Calculated properties

compound & symmetry & system & functional & surface energy per unit area [J/m2] \\
\hline
ClGe2La3 (103) surface & #71 & - & r2SCAN & 0.6 \\
indium disilicate (In2Si2O7) & #14 & (100) slab & r2SCAN & 1.3 \\
BaF6Ni2 (010) surface & #62 & - & r2SCAN+U & 0.6 \\
alpha-magnesium pyrovanadate (10-1) surface & - & - & r2SCAN & 0.7 \\